First-principles data

We ran hybrid DFT (HSE06) on the neutral Nb_i defect in TaNbC2 (space group No. 157) (36 atoms per supercell) and found that its density of states within about 0.4 eV of the Fermi level is 0.385 states/eV per atom.

We ran hybrid DFT (HSE06) on a slab cut parallel to the (001) plane of elemental rubidium (Rb) (thickness ≈ 11 Å) (remark: doubtful: this k-mesh is coarse for a metal) and found that its work function is 1.94 eV.

When Co6Ni4ZnSi19 (space group C2) is calculated with DFT (r2SCAN), the density of states within about 0.4 eV of the Fermi level is 0.260 states/eV per atom.

When a nanosheet of tetragonal tin(II) oxide (1L) is calculated with r2SCAN+D3(BJ), the cleavage energy is 0.47 J/m2.

When the neutral Mo_S defect (site 5 of 8) in TaWMo2S8 (space group No. 6) (24-atom supercell, referenced to the pure elements) is calculated with r2SCAN+SOC (remark: doubtful: it includes the strain energy of another functional's geometry), the defect formation energy is 4.46 eV.

When a neutral O interstitial in RbFeGaF6 (space group P312) (27-atom cell) is calculated with MGGAC, the net spin moment of the cell is 14 μB and the largest spin moment on one atom is 4.158 μB.

We ran PET-MAD-S 1.6 (machine-learned potential) on CdPbAsSb (space group No. 24) and found that its energy of formation is -0.01 eV/atom.

When the (010) surface of Pd5Au2Zn2 (space group C2/m) (4.0 Å film) is calculated with HISS (remark: doubtful), the work function is 5.01 eV.

When the Hf_Ni defect in L12 Ni3Fe (space group No. 221) (1-in-24 replacement) is calculated with optB88-vdW, the density of states within about 0.4 eV of the Fermi level is 0.904 states/eV per atom, the spin polarisation near the Fermi level is -57.00 % and the largest spin moment on one atom is 2.768 μB.

When the neutral Hf_i defect in Hf6FeGe2 (space group No. 157) (27 atoms per supercell) is calculated with optPBE-vdW, the density of states within about 0.4 eV of the Fermi level is 0.849 states/eV per atom.

We ran DFT (PBEsol) on the (001) surface of AgInSn3 (space group C2/m) (11.6 Å film) and found that its work function is 4.08 eV.

We ran DFT (PBEsol) on a neutral Sr-on-La antisite in Sr2Ca4La (space group P3m1) (28-atom cell, from the pure elements) and found that its defect formation energy is 0.02 eV.

When a neutral Rh vacancy (9-fold site) in HfRhSn (space group P-62c) (36-atom cell, from the pure elements) is calculated with MACE-MPA-0 (machine-learned potential), the defect formation energy is 2.02 eV.

When the (001) facet of Ba5P4 (space group No. 64) (8.3 Å thick film) is calculated with HSE12s, the ionization energy is 2.36 eV.

When the (100) facet of U2Ru2Sn (space group No. 127) (3.7 Å thick film) is calculated with PBEsol+SOC, the density of states within about 0.2 eV of the Fermi level is 3.089 states/eV per atom.

When the (0001) facet of dysprosium oxide fluoride (DyOF) (space group No. 166) (6.3 Å thick film) is calculated with PBEsol+SOC, the work function is 4.58 eV.

When Hf2Ni4ZnAl (space group No. 164) is calculated with r2SCAN+rVV10, the density of states within about 0.2 eV of the Fermi level is 0.623 states/eV per atom.

When Mg3ZnCd2Se3Te3 (space group No. 8) is calculated with hybrid DFT (HSE06), the mean electron mass is 0.16 m_e.

We ran hybrid DFT (HSE06) on the Ge_Mn defect in quadruple perovskite YMn3Al4O12 (1-in-6 replacement) (remark: not the ground state) and found that its calculated gap between filled and empty levels is 1.813 eV, its net spin moment of the cell is 21 μB and its largest spin moment on one atom is 4.558 μB.

When Hf2SnSe6 (space group No. 12) is calculated with optB88-vdW, the volume is 26.6 Å³/atom.

When the (11-20) facet of Hf4ZnAlN2 (space group No. 187) (8.0 Å thick film) is calculated with r2SCAN+SOC, the work function is 3.19 eV.

When a neutral Au vacancy (site 4 of 4) in Au4AgCu2Sn5 (space group P3m1) (36-atom cell) is calculated with r2SCAN+SOC, the density of states within about 0.4 eV of the Fermi level is 0.374 states/eV per atom.

When the neutral S_i defect in Pb7STe6 (space group No. 12) (42-atom supercell, referenced to the pure elements) is calculated with hybrid DFT (HSE06) (remark: doubtful: it includes the strain energy of another functional's geometry), the defect formation energy is 0.96 eV.

When CrPd4Au4 (space group No. 139) is calculated with DFT (PBEsol) (remark: not the ground state; without LO-TO splitting), the top optical phonon is 206 cm-1.

When the (101) facet of Nb2Co2In (space group No. 127) (5.6 Å thick film) is calculated with DFT (PBEsol), the calculated band gap is 0.00 eV.

We ran r2SCAN+rVV10 on Sn substituting for Ga in InGa2AlSb4 (space group P-42m) (1 in 8) (remark: doubtful) and found that its substitution energy is 1.06 eV.

We ran HSE06+D3(BJ) on MoWVSnS8 (space group No. 8) and found that its net moment is 0.09 μB/atom.

When a neutral Ta vacancy (6-fold site) in MgTiTa2O8 (space group C2) (24-atom cell, from the pure elements) is calculated with SCAN+rVV10 (remark: doubtful: it includes the strain energy of another functional's geometry), the defect formation energy is 16.54 eV.

We ran hybrid DFT (HSE06) on the (001) facet of Mg8Ga (space group No. 139) (6.6 Å thick film) and found that its density of states within about 0.2 eV of the Fermi level is 0.510 states/eV per atom.

When the neutral As_Ni defect (4-fold site) in La2PdNi3As4 (space group No. 115) (30 atoms per supercell) is calculated with HISS, the density of states within about 0.4 eV of the Fermi level is 0.271 states/eV per atom.

We ran rigid-ion Morse (force field) on Ba2Co3O5 (space group No. 71) (remark: doubtful: it relaxed to a cell whose proportions differ from the given one's by over 8%) and found that its shear modulus (Hill average) is 46.13 GPa, its Young's modulus (Hill average) is 119.0 GPa, its highest zone-centre vibration of the computed cell is 574.1 cm⁻¹, its Poisson's ratio (Hill average) is 0.289, its longitudinal speed of sound in a polycrystal is 5.030 km/s and its transverse speed of sound in a polycrystal is 2.740 km/s.

When anatase TiO2 (space group I41/amd) is calculated with HISS, the calculated widest gap near the Fermi level is 4.477 eV and the calculated gap between filled and empty levels is 4.477 eV. When it is measured, the band gap is 3.2 eV (anatase, bulk value).